Computed values

Crystal, System, Functional, Result
Si, "(Sb_Si–F_i) defect complex, charge 0, C3v symmetry, atom: the defect's F, with 1 Si as neighbours", r2SCAN, "single-atom (Einstein) wavenumber (stiffest axis, with all other atoms held) 425 cm-1; single-atom (Einstein) wavenumber (middle axis, with all other atoms held) 260 cm-1; single-atom (Einstein) wavenumber (softest axis, with all other atoms held) 258 cm-1"
α-quartz O2Si, "(C_O–P_Si) defect complex, charge +1, C1 symmetry, atom: the defect's C, with 1 P and 1 Si as neighbours", r2SCAN, "single-atom (Einstein) wavenumber (stiffest axis, with all other atoms held) 1022 cm-1; single-atom (Einstein) wavenumber (middle axis, with all other atoms held) 447 cm-1; single-atom (Einstein) wavenumber (softest axis, with all other atoms held) 322 cm-1"
monoclinic HfO2, "(N_O–V_O) defect complex, charge +3, at a 3-fold site of O, C1 symmetry, atom: the defect's N, with 1 O and 3 Hf as neighbours", PBEsol at r2SCAN's lattice, "single-atom (Einstein) wavenumber (stiffest axis, with all other atoms held) 650 cm-1"